{"formula": "trigonal ordered ZrS₁.₅Te₀.₅", "sg": "P3m1, no. 156", "case": "in the unit cell of Mo₂S₃Te", "xc": "rev-vdW-DF2", "DOS within ~0.2 eV of EF [states/eV per atom]": 0.814}
{"formula": "cubic MnNi₂P", "sg": "Fm3̄m, no. 225", "xc": "GGA-PBE", "mean atomic volume [A^3/atom]": 11.5}
{"formula": "monoclinic ordered Ge₀.₅Si₀.₅O₂", "sg": "C2, no. 5", "xc": "WC", "computed minimum vertical band gap [eV]": 4.227}
{"formula": "B2 ScAg", "sg": "Pm-3m", "xc": "GGA-PBEsol", "compression modulus [GPa]": 91}